Computed values

We ran ωB97M-V//ωB97X-D3(BJ) on the electron-attachment-induced fragmentation of vapor-phase CrOCl into CrO⁻ and neutral Cl (remark: not checked against measurements; a ground state's spin is unsure) and found that its 0 K thermochemical limit for the reaction is 3.18 eV. We ran r2SCAN+rVV10 on Zr adatom on free-standing graphene with a hexavacancy (one six-membered ring missing) whose 6 rim atoms are replaced by O (adsorption configuration, supercell of 66 atoms excluding the adatom) and found that its work function on the side with the atom is 3.32 eV. When the reaction O-SiMe2(NMe2)* + MeOH → O-SiMe2(OMe)* + HNMe2 (co-reactant's ligand exchange; following O-H* + SiMe2(NMe2)2 → O-SiMe2(NMe2)* + HNMe2; the grafted Si is bonded to one O of the surface) on α-cristobalite SiO2(101) with single silanols (one OH per surface Si) at 4.9 per nm² (1.63 nm² surface cell) is calculated with HSE06-D3(BJ)//r2SCAN+rVV10 (remark: r2SCAN+rVV10 missed its lab check on barriers; a higher saddle may lie on the way), the Ea from the adsorbed state is 1.39 eV and the transition state energy with respect to the isolated reactants is 0.59 eV. When the reaction N-SiH(NMe2)2* + NH2 → N-Si(NMe2)2* + NH3 (hydrogen abstraction by a radical; following N-H* + SiH(NMe2)3 → N-SiH(NMe2)2* + HNMe2; the grafted Si is bonded to one NH of the surface) on β-Si3N4(0001) with 6.0 NH2 and 6.0 NH per nm² (1.50 nm² cell) is calculated with HSE06-D3(BJ)//r2SCAN+rVV10 with a CCSD(T) cluster correction (remark: not checked against measurements; no saddle was found), the overall kinetic barrier (largest E_later − E_earlier over all pairs of states, counting desorption) is 0.26 eV. We ran r2SCAN+rVV10 on the reaction [C4H9O]* + Ru(tmm)(CO)3 → [C4H9O]Ru(tmm)(CO)2* + CO (Ru(tmm)(CO)3 = tricarbonyl(trimethylenemethane)ruthenium) at a full inhibitor layer of butanal (bound by butanal + H* → C4H9O*; 3.0 per nm²), less one molecule per cell, on hydroxylated m-ZrO2(-111), bridging OH coverage 4.5 nm⁻² (1.33 nm² supercell) (remark: not checked against measurements; an unconfirmed saddle) and found that its TS energy relative to separated reactants is 1.01 eV and its activation barrier relative to the adsorbed state is 1.99 eV. We ran r2SCAN with semicore states on a Ga atom (bonded to 4 O at 1.82 to 1.88 Å) (the higher in coupling of 2 such) in amorphous In-Ga-Zn-O (In:Ga:Zn = 5:1:3) (non-defective cell, melt-quench realization 1) (remark: such values missed their lab check; a learned potential made the glass) and found that its gallium-71 quadrupolar coupling C_Q is 14.5 MHz. When the reaction OH(surface) + 1/2 Br2(g) → Br(surface) + 1/2 O2(g) + 1/2 H2(g) on hydroxylated m-HfO2(001) (7.6 bridging OH nm⁻²) after exchange of 1.9 OH nm⁻² for Br (1.05 nm² surface cell) is calculated with r2SCAN+rVV10 (remark: not checked against measurements), the mean reaction energy between zero coverage and this coverage is 1.95 eV. When the post-reaction complex for the gas-phase ligand metathesis Pt(CH2CHCH2)2 + Al(CH3)3 → Pt(CH2CHCH2)(CH3) + Al(CH2CHCH2)(CH3)2 (singlet state) is calculated with PW6B95-D3(BJ)//ωB97X-D3(BJ) (remark: not checked against measurements), the ΔH(298 K) relative to separated reactants is -58.5 kJ/mol.